First-principles data

| formula | symmetry | method | energy of mixing ΔE_mix (reference states: GaP and GaSb, both in space group F4̄3m) [meV per atom] |
|---|---|---|---|
| ordered GaSb₀.₂₅P₀.₇₅ | P4̄3m | r²SCAN | 65.74 |